Within r2SCAN+rVV10, a surface F atom (bonded to Hf; 0.5 Å below the adsorbate-free surface's top heavy atom) beside intact adsorbed PH3 on fluorinated monoclinic HfO2(-111), with 18.3 F per nm² (coverage 0.76 per nm²) (remark: the surface is metastable, as it has a lower form; a bond of the surface opens) is found to have a bond distance R(F–Hf) of 1.91 Å.